Calculated properties

When the gas-phase ion-pair formation e⁻ + TiF3(NMe2) → TiF3⁻ + NMe2⁺ + e⁻ is calculated with r²SCAN-D4//ωB97X-D3(BJ) (remark: not checked against measurements; a ground state's spin is unsure; the ion is taken intact, though it has a lower isomer), the 0 K thermochemical threshold energy is 11.03 eV.

When the ionizing electron–Y(NH2)3 collision producing Y(NH2)2 + NH2⁺ + 2e in the gas phase is calculated with CCSD(T)//ωB97X-D3(BJ) (remark: not checked against measurements), the 0 K thermochemical threshold energy is 15.30 eV.

When the gas-phase dissociative ionization e⁻ + MoCpCl(CO)3 → MoCl(CO)3⁺ + Cp + 2 e⁻ is calculated with PBE0-D3(BJ)//ωB97X-D3(BJ) (remark: not checked against measurements), the 0 K thermochemical threshold energy is 11.72 eV.

When the reaction BF(NH2)(g) + e⁻ → B(NH2)(g) + F⁻(g) is calculated with B2GP-PLYP-D3(BJ)//ωB97X-D3(BJ) (remark: not checked against measurements), the 0 K thermochemical threshold energy is 2.29 eV.

When the gas-phase dissociative ionization e⁻ + AlEtCl2 → AlEtCl⁺ + Cl + 2 e⁻ is calculated with r²SCAN-D4//ωB97X-D3(BJ) (remark: not checked against measurements), the 0 K thermochemical threshold energy is 11.98 eV.

When the gas-phase dissociative electron attachment e⁻ + TiCl3(NHMe) → TiCl2(NHMe) + Cl⁻ is calculated with ωB97M-V//ωB97X-D3(BJ) (remark: not checked against measurements; unsure, as CCSD(T) disagrees), the 0 K thermochemical threshold energy is 0.31 eV.

We ran B2GP-PLYP-D3(BJ)//ωB97X-D3(BJ) on the DEA reaction of an isolated Ru(C6H6) molecule yielding Ru⁻ and neutral C6H6 (remark: not checked against measurements; an atom's spin-orbit lowering may be too small) and found that its 0 K thermochemical threshold energy is 1.23 eV.

When the gas-phase dissociative electron attachment e⁻ + ZrH(NHMe)3 → Zr(NHMe)3⁻ + H is calculated with ωB97M-V//ωB97X-D3(BJ) (remark: not checked against measurements), the 0 K thermochemical threshold energy is 3.12 eV.

We ran ωB97M-V//ωB97X-D3(BJ) on the gas-phase ion-pair formation e⁻ + Si(vinyl)F3 → SiF3⁻ + C2H3⁺ + e⁻ (remark: not checked against measurements) and found that its 0 K thermochemical threshold energy is 10.60 eV.

We ran CCSD(T)//ωB97X-D3(BJ) on the ionizing collision of an electron with a free NiBr molecule yielding Ni + Br⁺ + 2e (remark: not checked against measurements; includes a large, rough spin-orbit shift) and found that its 0 K thermochemical threshold energy is 15.05 eV.

When the gas-phase dissociative electron attachment e⁻ + NHiPr → iPr⁻ + NH (parent molecule: isopropylaminyl radical) is calculated with CCSD(T)//ωB97X-D3(BJ) (remark: not checked against measurements), the 0 K thermochemical threshold energy is 3.51 eV.

We ran B2GP-PLYP-D3(BJ)//ωB97X-D3(BJ) on the gas-phase dissociative electron attachment e⁻ + SiH2(CO) → SiH(CO) + H⁻ (remark: not checked against measurements) and found that its 0 K thermochemical threshold energy is 2.40 eV.